Computed values

r2SCAN run on tetragonal ZrHf2MgN in P4/mmm finished: number of electrons in occupied 5d states per Hf atom = 3.0, occupied Hf 5d band center relative to the Fermi level = -2.09 eV, number of electrons in occupied 4d states per Zr atom = 3.1, occupied Zr 4d band center relative to the Fermi level = -1.89 eV, number of electrons in occupied 2p states per N atom = 4.1, occupied N 2p band center relative to the Fermi level = -5.29 eV
r2SCAN run on monoclinic GaNbP2O12S in Cc finished: number of electrons in occupied 4s states per Ga atom = 0.5, Ga 4s-band center vs. VBM (occupied states) = -8.33 eV, number of electrons in occupied 4p states per Ga atom = 0.8, Ga 4p-band center vs. VBM (occupied states) = -5.95 eV, number of electrons in occupied 4d states per Nb atom = 2.5, Nb 4d-band center vs. VBM (occupied states) = -4.86 eV
r2SCAN run on CuCo3Pd2Se8 in R3m finished: number of electrons in occupied 3d states per Cu atom = 9.7, occupied Cu 3d band center relative to the Fermi level = -2.66 eV, number of electrons in occupied 3d states per Co atom = 7.7, occupied Co 3d band center relative to the Fermi level = -1.80 eV, number of electrons in occupied 4d states per Pd atom = 8.9, occupied Pd 4d band center relative to the Fermi level = -3.33 eV
r²SCAN+rVV10 run on HgSO4·3H2O in Cc finished: number of electrons in occupied 5d states per Hg atom = 9.9, Hg 5d-band center vs. VBM (occupied states) = -4.39 eV, number of electrons in occupied 1s states per H atom = 0.4, H 1s-band center vs. VBM (occupied states) = -7.17 eV, number of electrons in occupied 3p states per S atom = 1.2, S 3p-band center vs. VBM (occupied states) = -6.01 eV
r2SCAN run on trigonal Sn2MnLa6S14 in P3 finished: number of electrons in occupied 5d states per La atom = 1.7, number of electrons in occupied 4f states per La atom = 0.2, La 4f-band center vs. VBM (occupied states) = -1.88 eV, number of electrons in occupied 3d states per Mn atom = 5.3, Mn 3d-band center vs. VBM (occupied states) = -2.61 eV, number of electrons in occupied 5s states per Sn atom = 1.1
r²SCAN+rVV10 run on triclinic C14H10Co2O10 in P-1 finished: number of electrons in occupied 3d states per Co atom = 7.7, Co 3d-band center vs. VBM (occupied states) = -1.79 eV, number of electrons in occupied 1s states per H atom = 0.6, H 1s-band center vs. VBM (occupied states) = -5.00 eV, number of electrons in occupied 2p states per C atom = 2.4, C 2p-band center vs. VBM (occupied states) = -5.34 eV
r²SCAN+rVV10 run on tetragonal GdPoCl in P4/nmm finished: number of electrons in occupied 5d states per Gd atom = 1.7, number of electrons in occupied 4f states per Gd atom = 7.1, Gd 4f-band center vs. VBM (occupied states) = -5.98 eV, number of electrons in occupied 6p states per Po atom = 4.5, Po 6p-band center vs. VBM (occupied states) = -2.08 eV, number of electrons in occupied 3p states per Cl atom = 5.4
r²SCAN+U+rVV10 run on triclinic C14H20MnN2O14 in P-1 finished: number of electrons in occupied 2p states per C atom = 2.6, C 2p-band center vs. VBM (occupied states) = -5.46 eV, number of electrons in occupied 2p states per O atom = 4.8, O 2p-band center vs. VBM (occupied states) = -4.51 eV